At the BLYP level, the orthorhombic PtZrSi₂ (100) surface (Pmn2₁, #31) (t_film = 4.1 Å) (remark: doubtful: it includes the strain energy of another functional's geometry) shows a surface formation energy of 0.62 J/m^2.